Computed values

formula & symmetry & method & formation enthalpy [eV/atom] \\
\hline
trigonal lead magnesium niobate & P-3m1 & DFT (r2SCAN) & -2.3 \\
trigonal BiPoBr & P-3m1 & r2SCAN+rVV10 & -0.5 \\
orthorhombic K3Ti2O4F3 & Fmm2 & r2SCAN+rVV10 & -3.1 \\
ThCr2Si2-type BaPd2As2 & - & r2SCAN+rVV10 & -0.8 \\